Computed values

| formula | theory | remark | n-SBH [eV] | p-SBH [eV] |
|---|---|---|---|---|
| monoclinic NbSb<sub>2</sub>(10-1) contact on cubic Ca<sub>3</sub>SnO(100) | r²SCAN+rVV10 with HSE06 band edges | this method failed a lab check: a barrier's change between two metals on one substrate | 0.784 | -0.544 |
| cubic Al(110) contact on tetragonal AlInAs<sub>2</sub>(100) [zincblende (110)], fit 3 | r²SCAN+rVV10 with HSE06 band edges | this method failed a lab check: a barrier's change between two metals on one substrate | 0.603 | 0.795 |
| cubic Nb(110) contact on orthorhombic YScO<sub>3</sub>(100), fit 2 | r²SCAN+rVV10 with HSE06 band edges | this method failed a lab check: a barrier's change between two metals on one substrate | 1.74 | 4.56 |
| Cu contact on InAlP<sub>2</sub>(001) | r²SCAN with HSE06 band edges | this method failed a lab check: a barrier's change between two contacts on one III–V crystal; this method failed a lab check: a barrier's change between two nitrides or other such compounds on Si or Ge | 1.10 | 1.13 |